Computed values

- Mo$_{2}$Ta$_{3}$ (I4/mmm), neutral H interstitial (H$_\text{i}$), 25-atom cell: r2SCAN meta-GGA electronic DOS in a window of about ±0.4 eV centered on the Fermi energy 0.779 states/eV per atom
- HgCd$_{2}$SSe$_{2}$ (Cmc2$_{1}$), (100)-oriented surface, 12.8 Å film: HSE06 hybrid DFT electron affinity 4.4 eV
- CdPtRh2O6 (Cmmm): OFR2 electronic DOS in a window of about ±0.4 eV centered on the Fermi energy 0.635 states/eV per atom
- GaAl$_{3}$Se$_{2}$S$_{2}$Te$_{2}$ (P1): HSE12 (remark: doubtful: it includes the strain energy of another functional's geometry) mixing enthalpy with respect to Cc Ga$_{2}$SeSTe and Cc Al$_{2}$SeSTe 3.620 meV per atom
- Au$_{3}$Ba$_{6}$As$_{2}$P (Immm): r2SCAN meta-GGA ρ 7.050 g/cc, mean nearest-neighbour distance 3.419 angstrom, lattice parameter along the a axis 5.616 angstrom, b-axis length 7.944 angstrom, unit cell dimension c 16.85 angstrom, mean separation ⟨d⟩ between phosphorus and its 8 closest neighbors 3.409 angstrom
- Mo$_{4}$W$_{3}$ (I4/mmm): BLYP electronic DOS in a window of about ±0.4 eV centered on the Fermi energy 0.604 states/eV per atom
- RbSbS$_{2}$ (P$\bar{1}$), substitutional As impurity at the S site (As$_\text{S}$) (site 4 of 4), 1 in 16: DFT (PBEsol) (remark: doubtful) calculated maximum gap around the Fermi energy 0.893 eV
- ordered HfS$_{1.6}$Se$_{0.4}$ (C2/m), two-dimensional (2D) nanosheet, 2 layers: HISS calculated minimum vertical band gap 2.264 eV
- geikielite (TiMgO$_{3}$) (R$\bar{3}$), substitutional Ca impurity at the Mg site (Ca$_\text{Mg}$), 1 in 14: DFT (PBEsol) energy of substitution -0.5 eV
- Sn$_{2}$BaGe$_{2}$ (I4/mmm), (100)-oriented surface, 4.9 Å film: r2SCAN meta-GGA electronic DOS in a window of about ±0.2 eV centered on the Fermi energy 0.504 states/eV per atom
- PtIrTe$_{6}$ (R$\bar{3}$): PET-OMat-S (machine-learned potential) C$_{44}$ 30.17 GPa, Poisson's ratio (Voigt–Reuss–Hill average) 0.290, speed of sound (longitudinal, polycrystalline) 3.492 km s⁻¹, polycrystalline transverse sound velocity 1.897 km s⁻¹, elastic Debye temperature θ$_{D}$ 212.7 K
- Ru$_{2}$CaCP (Cmcm), (100)-oriented surface, 7.5 Å film: r2SCAN meta-GGA electronic DOS in a window of about ±0.2 eV centered on the Fermi energy 0.511 states/eV per atom